DFT results

At the GFN1-xTB (tight binding) level, orthorhombic ordered Sn$_{0.6}$Ge$_{0.4}$ [Imm2, no. 44] (-0.5% [001] uniaxial strain) shows an energy relative to the unstrained cell of 0.095 meV/atom and a uniaxial stress, positive in tension of -0.186 GPa.
At the r2SCAN level, triclinic ordered CuIn$_{0.5}$Al$_{0.5}$S$_{0.5}$Se$_{1.5}$ [P1, no. 1] shows an onset of strong absorption (10 per μm) of 2.003 eV, a reflectance at 589 nm of 30.25 %, a refractive index at 589 nm of 3.301, an extinction coefficient at 589 nm of 0.655, a refractive index at 193 nm of 2.465 and an extinction coefficient at 193 nm of 1.739.
At the PET-OMat-S (machine-learned potential) level, La2AgAuIn4 [Amm2] shows a bulk modulus of 60 GPa.
At the r2SCAN level, IrCu2Ni [I4/mmm] shows a density of states within about 0.2 eV of the Fermi level of 1.304 states/eV per atom, a mean Fermi velocity of 2.183 10⁵ m/s, a spin polarisation near the Fermi level of -59.90 % and a largest spin moment on one atom of 0.590 μB.
According to PET-OMat-S (machine-learned potential), monoclinic MoNb$_{10}$ [C2/m, no. 12] has a lowest optical phonon at the zone centre (negative if imaginary) of 116.0 cm⁻¹.
At the SG4 level, In4HgTe3 [P2/c] (remark: doubtful: it includes the strain energy of another functional's geometry) shows an energy of formation of -0.18 eV/atom.
According to r2SCAN, tetragonal Mn$_{2}$LuGe$_{2}$ [I4/mmm, no. 139] has an energy of formation of -0.51 eV/atom.
At the MACE-MPA-0 (machine-learned potential) level, tetragonal GaBa$_{2}$O$_{3}$Br [P4/nmm, no. 129] (remark: doubtful: the cell is unstable against strain in DFT) shows an elastic constant C44 of 6.12 GPa, a Poisson's ratio (Hill average) of 0.220, a longitudinal speed of sound in a polycrystal of 2.950 km/s, a transverse speed of sound in a polycrystal of 1.766 km/s and an elastic Debye temperature of 211.5 K.
According to r2SCAN, monoclinic Zr$_{2}$La$_{2}$O$_{7}$ [C2/m, no. 12] (+3% (001) biaxial strain, out-of-plane dimension fixed) has a mean electron mass of 0.55 m_e.
According to HSE06, tetragonal Al$_{5}$NbTi$_{2}$ [I4/mmm, no. 139] (remark: doubtful: it includes the strain energy of another functional's geometry) has an energy of formation of -0.46 eV/atom.
At the PBEsol+DMFT level, cubic W$_{5}$Nb$_{3}$ [Im$\bar{3}$m, no. 229] (-2.4% isotropic strain within the (001) plane) shows a calculated band gap of 0.00 eV.
According to r2SCAN+rVV10, cubic PdRuP [F$\bar{4}$3m, no. 216] has an energy of formation of -0.52 eV/atom.
At the GAM level, MnCu4Al5 [P4/mmm] (-0.75% biaxial strain in the (100) plane) shows a spin polarisation near the Fermi level of -18.44 % and a largest spin moment on one atom of 2.548 μB.
According to PET-MAD-S 1.6 (machine-learned potential), monoclinic HgAg$_{2}$SiS$_{2}$Te$_{2}$ [C2, no. 5] has a lowest optical phonon at the zone centre (negative if imaginary) of 23.73 cm⁻¹.
At the TASK level, monoclinic CaCu$_{2}$SiSSe$_{3}$ [Cm, no. 8] shows a hole mass (harmonic mean over directions) of 0.765 m_e.
At the WC level, rhombohedral ordered Sr$_{0.5}$Ca$_{0.5}$SO$_{4}$ [R$\bar{3}$, no. 148] (uniaxial strain ∥ [0001]: +1.6%, transverse dimensions constant) shows a mean electron mass of 0.50 m_e.
At the optB88-vdW level, rhombohedral Sn$_{4}$Rh$_{3}$ [R$\bar{3}$m, no. 166] shows a calculated band gap of 0.00 eV.
At the PBEsol+DMFT level, trigonal Ti$_{3}$Se$_{2}$Te$_{4}$ [P$\bar{3}$m1, no. 164] (constrained to the Zr$_{3}$Se$_{2}$Te$_{4}$ lattice) shows a largest lasting moment of a d shell in the paramagnet of 0.197 μB, a largest instantaneous moment of a d shell of 1.506 μB and a mass enhancement of the quasiparticles of 1.174.
At the r2SCAN level, tetragonal Ga$_{4}$Ta$_{2}$Sc [I4/mmm, no. 139] (-0.75% isotropic strain within the (001) plane) shows a lattice constant a of 6.550 Å, a lattice constant c of 5.519 Å, a density of 9.618 g/cm³, a mean distance to the nearest neighbour of 2.666 Å, a shortest distance from Ga to its first shell of neighbours of 2.597 Å and a longest distance from Ga to its first shell of neighbours of 2.921 Å.
According to HISS, orthorhombic BiAgPd$_{3}$Ni$_{3}$ [Amm2, no. 38] (non-spin-polarized) (remark: doubtful: it includes the strain energy of another functional's geometry) has an energy relative to the ferromagnetic start of 842.5 meV per Ni atom.
According to PBEsol, tetragonal SnMgKRbTe$_{4}$ [P4$_{2}$22, no. 93] has an energy of formation of -0.68 eV/atom.
At the r2SCAN+rVV10 level, monoclinic CoCl$_{3}$ [C2/m, no. 12] shows a bulk modulus of 31 GPa.
According to PBEsol, tetragonal Ga$_{2}$MoHf$_{2}$ [P4/mbm, no. 127] has an energy of formation of -0.41 eV/atom.
According to PBEsol, orthorhombic In$_{2}$CuNi$_{2}$Pd [Cmmm, no. 65] has a volume of 16.7 Å³/atom.